DFT results

With r2SCAN shifted to the HSE06 gap, we obtain for ZnSe2O5 (Pbcn) an onset of direct absorption at 1 per μm of 4.72 eV, a theoretical onset above band gap of 0.31 eV, an onset of direct absorption at 10 per μm of 4.96 eV, a direct absorption at 589 nm of 0.00 per μm and an efficiency of an ideal solar cell 0.5 μm thick by direct absorption of 0.0 %.